Formula	Space group	Theory	Average volume per atom [Å^3/atom]
Al$_{6}$CoFe$_{3}$	No. 123	r2SCAN	12.3
MoAu$_{2}$Pd$_{2}$Te$_{5}$	No. 2	r2SCAN+rVV10	23.5